Simulation summary

Crystal & Case & Functional & Wiberg bond index between Cd and the amine N of the ligand & min. Cd–O(aqua) Wiberg bond order (WBO) & max. WBI(Cd–OH2) \\
\hline
[Cd(C2H8N2)(H2O)4]2+ in water & octahedral, singlet, ligand bound by 2 amine N; ligand, in any protonation state: ethylenediamine & ωB97M-V/SMD//B3LYP-D4 with no outer waters & 0.16 & 0.08 & 0.10 \\